Crystal	Case	Theory	Remark	Result
organosilicate glass (SiCOH) with CH3/Si = 1/3 (Si30C10O55H30 model)	reaction Si-O + H2 → Si-H + H-O of one molecule with one Si-O bond, at one 1.6 Å bond picked as typical, with the attacked Si bonded to 4 O, and the leaving O to 2 Si at an angle of 164° to the bond, with the molecule beside it, before it reacts	r2SCAN+rVV10	the glass is a bond-switching model	separation between the Si under attack and the departing O 1.60 Å; distance from the molecule-derived attacking H to the attacked Si site 4.08 Å; H–H separation between the attacking and transferring atoms of the molecule 0.74 Å; d(O_leaving–H_transferred) 4.10 Å
SiO2 (amorphous)	reaction Si-O + H2S → Si-SH + H-O of one molecule with one Si-O bond, at one 1.62 Å bond picked as typical, with the attacked Si bonded to 4 O, and the leaving O to 2 Si at an angle of 142° to the bond, with the molecule beside it, before it reacts	r2SCAN+rVV10	a learned potential made the glass	separation between the Si under attack and the departing O 1.62 Å; distance between the attacked Si and the S of the molecule 3.94 Å; interatomic distance between the reacting molecule's S and the migrating H 1.34 Å; d(O_leaving–H_transferred) 3.71 Å
OSG (SiCOH) with one methyl group per Si atom (modeled as Si22C22O33H66)	reaction Si-O + NH3 → Si-NH2 + H-O of one molecule with one Si-O bond, at one 1.63 Å bond picked as typical, with the attacked Si bonded to 3 O and 1 C, and the leaving O to 2 Si at an angle of 148° to the bond, with the molecule beside it, before it reacts	r2SCAN+rVV10	the glass is a bond-switching model	separation between the Si under attack and the departing O 1.63 Å; distance between the attacked Si and the N of the molecule 3.13 Å; interatomic distance between the reacting molecule's N and the migrating H 1.02 Å; d(O_leaving–H_transferred) 2.82 Å
Si32C16O48H32 supercell representing OSG (SiCOH) with one CH2 bridge per three oxygen bridges	reaction Si-O + HCl → Si-Cl + H-O of one molecule with one Si-O bond, at one 1.63 Å bond picked for a low transition state, with the attacked Si bonded to 2 O and 2 C, and the leaving O to 2 Si at an angle of 134° to the bond, with the molecule beside it, before it reacts	r2SCAN+rVV10	the glass is a bond-switching model	separation between the Si under attack and the departing O 1.63 Å; distance between the attacked Si and the Cl of the molecule 5.24 Å; interatomic distance between the reacting molecule's Cl and the migrating H 1.30 Å; d(O_leaving–H_transferred) 4.05 Å
OSG (SiCOH) with two methyl groups per three Si atoms (modeled as Si27C18O45H54)	reaction Si-O + HF → Si-F + H-O of one molecule with one Si-O bond, at one 1.64 Å bond picked for a low product, with the attacked Si bonded to 3 O and 1 C, and the leaving O to 2 Si at an angle of 134° to the bond, in the product	r2SCAN+rVV10	the glass is a bond-switching model	separation between the Si under attack and the departing O 3.52 Å; distance between the attacked Si and the F of the molecule 1.62 Å; interatomic distance between the reacting molecule's F and the migrating H 1.94 Å; d(O_leaving–H_transferred) 0.97 Å
Al2SiO5 (amorphous)	reaction Si-O + H2O → Si-OH + H-O of one molecule with one Si-O bond, at one 1.57 Å bond picked for a low transition state, with the attacked Si bonded to 4 O, and the leaving O to 1 Si and 1 Al at an angle of 147° to the bond, in the product	r2SCAN+rVV10	a learned potential made the glass; other bonds change too; the attacked bond doesn't fully break	separation between the Si under attack and the departing O 1.69 Å; distance between the attacked Si and the O of the molecule 1.90 Å; interatomic distance between the reacting molecule's O and the migrating H 2.67 Å; d(O_leaving–H_transferred) 1.01 Å
hydrogen-free a-SiOC containing 9 at.% carbon (Si42C10O64 cell)	reaction Si-O + H2 → Si-H + H-O of one molecule with one Si-O bond, at one 1.61 Å bond picked as typical, with the attacked Si bonded to 4 O, and the leaving O to 2 Si at an angle of 129° to the bond, with the molecule beside it, before it reacts	r2SCAN+rVV10	the glass is a bond-switching model	separation between the Si under attack and the departing O 1.61 Å; distance from the molecule-derived attacking H to the attacked Si site 4.07 Å; H–H separation between the attacking and transferring atoms of the molecule 0.74 Å; d(O_leaving–H_transferred) 3.53 Å
phosphorus-doped oxide (PSG) with 1 P per 8 Si (Si32P4O74 cell)	reaction Si-O + H2 → Si-H + H-O of one molecule with one Si-O bond, at one 1.62 Å bond picked as typical, with the attacked Si bonded to 4 O, and the leaving O to 2 Si at an angle of 148° to the bond, with the molecule beside it, before it reacts	r2SCAN+rVV10	the glass is a bond-switching model	separation between the Si under attack and the departing O 1.62 Å; distance from the molecule-derived attacking H to the attacked Si site 2.88 Å; H–H separation between the attacking and transferring atoms of the molecule 0.74 Å; d(O_leaving–H_transferred) 2.73 Å
SiOCN (amorphous, 11 at% H, model formula Si40O40N18C10H14)	reaction Si-O + H2O → Si-OH + H-O of one molecule with one Si-O bond, at one 1.66 Å bond picked as typical, with the attacked Si bonded to 2 O, 1 N and 1 C, and the leaving O to 2 Si at an angle of 120° to the bond, with the molecule beside it, before it reacts	r2SCAN+rVV10	the glass is a bond-switching model	separation between the Si under attack and the departing O 1.66 Å; distance between the attacked Si and the O of the molecule 4.16 Å; interatomic distance between the reacting molecule's O and the migrating H 0.97 Å; d(O_leaving–H_transferred) 4.04 Å